Crystal & Symmetry & System & Method & Remark & Result \\
\hline
aluminum–germanium neutral-atom pair in isolation & - & lowest potential curve found, separated-atom asymptote set to zero & scalar-relativistic LDA & not checked against measurements & interaction energy (1.8 Å apart) -0.051 eV; interaction energy (2 Å apart) -1.821 eV; interaction energy (2.2 Å apart) -2.775 eV \\
Zn and Zr co-doped wurtzite Al$_{0.75}$Sc$_{0.25}$N (2.08% and 2.08% of cation sites, respectively) & - & fully relaxed, single Al$_{34}$Sc$_{12}$ZrZnN$_{48}$ SQS & r2SCAN meta-GGA & the same calculation in HSE06 missed its lab check & calculated band gap (counting any defect levels) 3.6 eV \\
pristine (111) face of Cu$_2$O & - & ordered monolayer of the carboxylic acid C3H6O2 (R-COOH → RCOO* + H*, R = ethyl, H* on a surface anion) & optB88-vdW on rev-vdW-DF2 geometries & this kind of calculation missed its lab check; a non-stoichiometric surface may be more stable; at one density or more, not every molecule is bonded to the surface; at one density or more, protons moved, so the layer isn't quite the equation's product; at one density or more, includes a rearrangement of the surface & packing density with the lowest energy per molecule (out of 3.23 and 4.84) 3.23 molecules/nm² \\
aqueous cleavage of the Si-Si bond of SiH2-SiH2 in the ring SiH2(SiH2)3 (a cluster model of amorphous silicon) by F⁻ & - & 1 M etchant, 3 more waters treated explicitly, associative channel & ωB97M-V/C-PCM//B3LYP-D4 & this method missed its lab check & Gibbs energy of the fourth transition state relative to the separated reactants (H transfer, 25 °C) 43.3 kJ/mol; Gibbs energy of the product complex relative to the separated reactants (25 °C) -84.9 kJ/mol \\
aqueous-phase silicon–oxygen bond scission by HF$_2$⁻ in silicon oxynitride modeled as the Si(NH$_2$)$_2$(OH)-OSiH$_3$ cluster & - & 1 M etchant, 3 more waters treated explicitly, associative channel & ωB97M-V/C-PCM//B3LYP-D4 & this method missed its lab check & Gibbs energy of the third intermediate relative to the separated reactants (adduct, 25 °C) -25.7 kJ/mol; Gibbs energy of the fourth transition state relative to the separated reactants (Si-O breaks, 25 °C) 46.2 kJ/mol; Gibbs energy of the product complex relative to the separated reactants (25 °C) -12.3 kJ/mol \\
amorphous In-Ga oxide (In:Ga = 3:1) & - & O atom (bonded to 4 In; 2.86 Å from the defect) at an O vacancy holding two H (charge 0; as two H on metals; the missing O was bonded to 2 In and 2 Ga; nearest metals Ga at 2.1 Å, In at 2.1 Å, Ga at 2.2 Å, In at 2.5 Å and Ga at 3.3 Å) & r2SCAN meta-GGA & such values missed their lab check; a learned potential made the glass & quadrupole coupling C_Q of ¹⁷O 1.62 MHz; field-gradient asymmetry η 0.29 \\
cubic W & Im-3m & free-standing [111] nanowire (d = 1.19 nm), temperature 300 K, axial current flow, 19 atoms in the 1D unit cell & PBEsol on rescaled r2SCAN geometries & not checked against measurements & ballistic conductance 17.2 G₀; ballistic conductance per cross-sectional area 1.22 ×10¹⁵ S/m²; ratio to the bulk's ballistic conductance per area 1.28; ratio to the bulk's conductivity (at the same constant relaxation time) 0.843 \\
a-InGaZnO$_4$ cooled at a rate of 3 × 10¹² K/s & - & O atom (of those within 4 Å) whose 1s level changes most at an O vacancy (charge +2) & LAK ΔSCF on r2SCAN geometries & not checked against measurements; a learned potential made the glass; without the cell's charged background, about 0.2 eV higher per unit of positive charge; some sites aren't minima in HSE06; some sites include a lasting rearrangement of the glass & core-level O 1s binding-energy shift (relative to its element's mean in the defect-free film, mean over 28 sites) 0.37 eV; core-level O 1s binding-energy shift (relative to its element's mean in the defect-free film, lowest of 28 sites) -0.37 eV; core-level O 1s binding-energy shift (relative to its element's mean in the defect-free film, highest of 28 sites) 1.09 eV; core-level O 1s binding-energy shift (relative to its element's mean in the defect-free film, mean over the 3 sites where it's bonded to 2 In and 2 Ga) 0.48 eV; core-level O 1s binding-energy shift (relative to its element's mean in the defect-free film, mean over the 3 sites where it's bonded to 2 In, 1 Ga and 1 Zn) 0.31 eV; core-level O 1s binding-energy shift (relative to its element's mean in the defect-free film, mean over the 3 sites where it's bonded to 1 In, 2 Ga and 1 Zn) 0.75 eV \\
SrAlGe & P-6m2 & r2SCAN structure & HSE06 + Boltzmann transport with a constant mean free path & the same calculation in r2SCAN missed its lab check; the lattice has imaginary phonons at 295 K in one or more functionals; the mean Hall coefficient's sign depends on the scattering that is assumed & ordinary weak-field Hall coefficient at 295 K (negative if electron-like) (field along a) -0.620 ×10⁻¹⁰ m³/C; ordinary weak-field Hall coefficient at 295 K (negative if electron-like) (field along c) -2.67 ×10⁻¹⁰ m³/C; ordinary weak-field Hall coefficient at 295 K (negative if electron-like) (averaged over directions) -1.30 ×10⁻¹⁰ m³/C \\
reaction Ir(EtCp)(cod)* → Ir(cyclo[C(CHCH3)CHCHCHCH])(cod)* + H* on Ir(111) precovered with 0.6 (EtCp) per nm² & - & 1.61 nm² cell, cod: 1,5-cyclooctadiene & RPBE//rev-vdW-DF2 & the reactant is unbound in this method, so this means little & activation barrier from the adsorbed reactant 0.97 eV \\
gaseous ScCp2(NMe2) & - & - & PBE0-D3(BJ) & - & dipole moment 0.56 D; HOMO energy -5.54 eV; calculated HOMO-LUMO gap 4.33 eV; zero-point energy 658.1 kJ/mol; standard entropy at 298 K 484 J/(mol K); harmonic wavenumber of the strongest infrared band 2950 cm-1 \\
w-Al$_{0.67}$Sc$_{0.33}$N:La with La at 8.33% of cation sites & - & (0001) film, in-plane biaxial strain +2%, a single quasi-random Al$_{28}$Sc$_{16}$La$_4$N$_{48}$ configuration & r2SCAN+rVV10 & this method missed its lab check & optical permittivity perpendicular to c 5.48; optical permittivity along c 5.64 \\